## yttrium titanium copper oxide YTi₄Cu₃O₁₂ [Im3̄, cubic], +1.6% strain along the [111] axis, no transverse cell relaxation
DFT (PBE) results
density of states N(E) averaged over approximately E_F ± 0.4 eV: 0.200 states/eV per atom
maximum local spin moment: 0.425 μ_B
ΔE vs. the undeformed cell: 2.409 meV atom⁻¹
σ (uniaxial, tension positive): 5.045 GPa

## tungsten molybdenum rhenium selenide WMo₂ReSe₈ [P6̄m2, hexagonal]
PBE+D3(BJ) results
remark: doubtful: the average over energy may be far from the value at the Fermi level itself, and can even change the other way
density of states N(E) averaged over approximately E_F ± 0.4 eV: 0.256 states/eV per atom

## HfVTi2O8 [Cmm2]
DFT (PBE) results
remark: doubtful
density of states N(E) averaged over approximately E_F ± 0.4 eV: 0.281 states/eV per atom
degree of spin polarisation around E_F: 92.98 %

## TaZr2TiSi8 [Amm2]
r2SCAN meta-GGA results
density of states N(E) averaged over approximately E_F ± 0.4 eV: 0.350 states/eV per atom

## titanium aluminum carbide Ti₃Al₃C₅ [P6₃/mmc, hexagonal]
DFT (PBE) results
density of states N(E) averaged over approximately E_F ± 0.4 eV: 0.132 states/eV per atom

## ordered Sn₀.₂₅Si₀.₇₅ [P2₁/m, monoclinic], in the unit cell of GeSi₃
r2SCAN meta-GGA results
remark: doubtful
density of states N(E) averaged over approximately E_F ± 0.4 eV: 0.102 states/eV per atom

## Cu2NiTe3 [P-6m2]
r2SCAN meta-GGA results
remark: doubtful
density of states N(E) averaged over approximately E_F ± 0.4 eV: 0.603 states/eV per atom
degree of spin polarisation around E_F: -25.53 %

## ordered TaWSe₃.₅Te₀.₅ [P1, triclinic]
r2SCAN+D3(BJ) results
remark: doubtful: the cells may differ in a second way, such as a distortion that only some of them made, so their differences needn't come from the stated change
density of states N(E) averaged over approximately E_F ± 0.4 eV: 0.452 states/eV per atom

## tungsten niobium silicide WNbSi₄ [I4₁/amd, tetragonal]
DFT (PBE) results
density of states N(E) averaged over approximately E_F ± 0.4 eV: 0.270 states/eV per atom

## hafnium zirconium nitride Hf₅ZrN₆ [P6̄m2, hexagonal], at a pressure of 16 GPa
r2SCAN meta-GGA results
density of states N(E) averaged over approximately E_F ± 0.4 eV: 0.221 states/eV per atom

## spinel LiV₂O₄
DFT-LDA results
density of states N(E) averaged over approximately E_F ± 0.4 eV: 0.698 states/eV per atom
degree of spin polarisation around E_F: 46.23 %
maximum local spin moment: 0.780 μ_B

## TeSe [Cmcm, orthorhombic]
BLYP results
density of states N(E) averaged over approximately E_F ± 0.4 eV: 0.572 states/eV per atom

## intermetallic CaCdZn₁₀ [P6/mmm, hexagonal], uniaxial strain ∥ [112̄0]: +3.6%
DFT (PBE) results
density of states N(E) averaged over approximately E_F ± 0.4 eV: 0.353 states/eV per atom
σ (uniaxial, tension positive): 0.353 GPa

## magnesium aluminum antimonide Mg₁₄AlSb [P6̄m2, hexagonal]
optB88-vdW results
density of states N(E) averaged over approximately E_F ± 0.4 eV: 0.401 states/eV per atom

## tungsten niobium selenide WNbSe₄ [P3̄m1, trigonal]
GFN1-xTB (tight binding) results
density of states N(E) averaged over approximately E_F ± 0.4 eV: 0.546 states/eV per atom

## ordered Ta₁.₅Nb₀.₅Se₅ [Pmm2, orthorhombic]
DFT (PBE) results
density of states N(E) averaged over approximately E_F ± 0.4 eV: 0.456 states/eV per atom